First-principles data

With HSE06, we obtain for an O interstitial adjacent to a F interstitial in Si (charge 0, spin 1/2, about Cs symmetry, nucleus: Si with 4 Si at 2.34 to 2.36 Å, 5.39 Å from the atom with the most spin, mean of 2 alike) (remark: this charge is never the stable one; the isotropic part lacks core polarization) a ²⁹Si a$_{iso}$ of -53.7 MHz and an anisotropic ²⁹Si hyperfine constant b (A∥ = a + 2b) of -3.18 MHz. Calculations on a C interstitial in 4H-SiC (4H polytype, charge 0, spin 1, about Cs symmetry, nucleus: Si with 4 C at 1.85 to 1.89 Å, 5.33 Å from the atom with the most spin, mean of 4 alike) with HSE06 (remark: the isotropic part lacks core polarization) yield a ²⁹Si a$_{iso}$ of -14.2 MHz and an anisotropic ²⁹Si hyperfine constant b (A∥ = a + 2b) of -0.90 MHz.